the In2S3 analogue of monolayer α-In2Se3 (at -4% biaxial strain, in a form with sixfold metals and the middle anion off-centre, on the polar form's lattice) was studied in r²SCAN (remark: not checked against measurements), where its energy relative to the polar form equals -97.34 meV per 5-atom cell.
an α-In2Se3-type monolayer of In2SSe2 (Se-In-S-In-Se from the bottom) (in a form that is polar, but stacked as AbBaC, on the polar form's lattice) was studied in r²SCAN+rVV10 (remark: not checked against measurements), where its energy relative to the polar form equals 8.13 meV per 5-atom cell.